Simulation summary

## triclinic C22H30N4O6 in #2
HSE06 results
computed Eg (direct): 2.77 eV
computed Eg^SOC: 2.70 eV